Calculated properties

| Crystal | Space group | System | Method | Spin polarization around the Fermi energy [%] | Maximum site-projected spin moment [Bohr magnetons] |
|---|---|---|---|---|---|
| ErMn<sub>2</sub>Si<sub>2</sub> | No. 139 | (100)-oriented surface, 3.8 Å film | DFT-PBEsol | -61.74 | 2.510 |